First-principles data

Compound & Symmetry & Case & experiment & Theory & Remark & Result \\
\hline
Sn$_2$Ge$_3$C & P3m1 & +2.4% biaxial strain parallel to (10-10), zero out-of-plane strain & - & MACE-MPA-0 (machine-learned potential) & without LO-TO splitting & top optical phonon 431 cm-1 \\
ZnCo$_3$Al$_2$ & P4/mmm & - & - & PBEsol & - & density of states within about 0.2 eV of the Fermi level 0.369 states/eV per atom; shear modulus (Hill average) 117.1 GPa; Young's modulus (Hill average) 291.9 GPa; elastic constant C11 302.3 GPa; elastic constant C12 136.1 GPa; elastic constant C13 139.4 GPa \\
Cu$_2$AgZn & Pm & - & - & PBEsol & - & mean distance from the Cu site to its 13 nearest neighbours 2.734 Å \\
GeSi$_7$ & Cmm2 & - & - & rev-vdW-DF2 & - & calculated band gap 0.17 eV \\
K$_6$OTe$_2$ & Fm-3m & - & - & r2SCAN & - & volume 33.8 Å³/atom \\
Cd$_4$MnSe$_2$Te$_3$ & Imm2 & - & - & PET-OMat-S (machine-learned potential) & not the ground state & bulk modulus 39 GPa \\
Cu$_2$CdSnS$_2$Te$_2$ & Fmm2 & pressure: 2 GPa & - & PBEsol & - & volume 24.0 Å³/atom \\
NaAg$_4$Cl$_5$ & I4/mmm & - & - & PBEsol & - & lowest optical phonon at the zone centre (negative if imaginary) 20.69 cm⁻¹; mean electronic relative permittivity 4.840; long-wavelength refractive index (mean over directions) 2.200; birefringence (extraordinary less ordinary index) -0.029 \\
Lu$_2$C & P-3m1 & - & - & PBEsol & - & resistivity times mean free path, ρλ (in the basal plane) 15.57 10⁻¹⁶ Ω m²; resistivity times mean free path, ρλ (along c) 32.88 10⁻¹⁶ Ω m² \\
GaInNAs & Pmn21 & -2% biaxial strain in the (001) plane & - & r2SCAN+SOC & - & density of states within about 0.2 eV of the Fermi level 0.018 states/eV per atom; energy relative to the unstrained cell 6.432 meV/atom; mean in-plane stress, positive in tension -2.804 GPa \\
Cs$_2$TaOBr$_3$Cl$_2$ & Fmm2 & - & - & TM & - & volume 31.2 Å³/atom \\
rutile SnO2 & P42/mnm & -1.5% uniaxial strain along [110] & unstrained SnO2 (tetragonal, P42/mnm): band gap 3.6 eV & PBEsol & - & calculated band gap 0.95 eV \\
TaNbMo$_6$ & P4/mmm & - & - & PBEsol & - & density of states within about 0.2 eV of the Fermi level 0.473 states/eV per atom \\
Co$_4$Al$_3$Ge & P4/mmm & - & - & PET-OMat-S (machine-learned potential) & without LO-TO splitting & top optical phonon 378 cm-1 \\
CuAu-I-type IrMn & - & +1.5% strain applied along the [001] axis & - & PBEsol+DMFT & - & largest lasting moment of a d shell in the paramagnet 3.045 μB; largest instantaneous moment of a d shell 3.347 μB \\
Sr$_4$GeTeI$_2$ & P2/m & uniaxial strain ∥ [100]: +3%, transverse dimensions constant & - & PET-OMAD-S (machine-learned potential) & - & lowest optical phonon at the zone centre (negative if imaginary) 20.55 cm⁻¹ \\
PtNiTe$_4$ & P2/m & - & - & r2SCAN+D3(BJ) & - & energy of formation -0.33 eV/atom \\
Al$_5$Si & Cmmm & - & - & r2SCAN & - & density of states within about 0.2 eV of the Fermi level 0.384 states/eV per atom; Drude plasma energy (mean over directions) 11.22 eV; resistivity times mean free path, ρλ (mean over directions) 5.789 10⁻¹⁶ Ω m² \\
Ru$_2$Al$_3$ & I4/mmm & +2% strain applied along the [100] axis & - & LDA & - & density of states within about 0.2 eV of the Fermi level 0.269 states/eV per atom; energy relative to the unstrained cell 4.438 meV/atom; uniaxial stress, positive in tension 5.369 GPa \\
VRuP & F-43m & - & - & PBEsol & doubtful: the gap is so narrow that the bands may be crossed or inverted & calculated smallest direct gap 1.226 eV \\
BaSrAuBi & F-43m & - & - & LDA & - & bulk modulus 42 GPa \\
TiVW$_2$N$_2$ & Imm2 & - & - & r2SCAN & - & electron-phonon coupling constant λ 0.486; electrons' mean free path at 300 K 4.493 nm \\
Cd$_4$SeTe$_3$ & Pmm2 & - & - & PET-MAD-S 1.6+D3(BJ) (machine-learned potential) & - & mean lattice thermal conductivity at 300 K 3.769 W/(m K); mean lattice thermal conductivity at 300 K with a single isotope of each element 3.809 W/(m K) \\
Hf2CuIn & P4/mmm & - & - & rSCAN & - & volume 18.8 Å³/atom \\